When Cs3AuSn4 (#115) is calculated with a learned potential, the height above the crystal of the lowest other structure that a search finds, as a learned potential alone relaxes both is -41 meV per atom. We ran a learned potential on LaPt2Al (Cmcm) and found that its height above the crystal of the lowest other structure that a search finds, as a learned potential alone relaxes both is 6 meV per atom.